First-principles data

## gas-phase reaction of Rh(hfac)(CO)2 with HI to give RhH(hfac)I(CO)2, hfac: hexafluoroacetylacetonate
r2SCAN-D4//ωB97X-D3(BJ) results
remark: the same calculation in ωB97M-V missed its lab check on transition metals' reaction enthalpies
reaction enthalpy at 298 K: -30.9 kJ/mol

## homogeneous gas-phase abstraction Al(CH3CH(CH3)O)(CH3)2 + NH2 ⟶ Al(CH3C(CH3)O)(CH3)2 + NH3
r2SCAN-D4//ωB97X-D3(BJ) results
reaction enthalpy at 298 K: -67.2 kJ/mol

## protolytic elimination of CH4 from In(CH3)F2 + HF to form InF3 in the gas phase
CCSD(T)//ωB97X-D3(BJ) results
reaction enthalpy at 298 K: -27.3 kJ/mol

## the gas-phase protolysis WH2Cp2 + CH3C(O)OH → WH2(CH3C(O)O)Cp + CpH
ωB97M-V//ωB97X-D3(BJ) results
remark: this method missed its lab check on transition metals' reaction enthalpies
reaction enthalpy at 298 K: 130.5 kJ/mol
Gibbs energy of reaction at 100 °C and 1 bar: 120.9 kJ/mol
Gibbs energy of reaction at 200 °C and 1 bar: 118.6 kJ/mol
Gibbs energy of reaction at 300 °C and 1 bar: 116.3 kJ/mol
Gibbs energy of reaction at 400 °C and 1 bar: 114.0 kJ/mol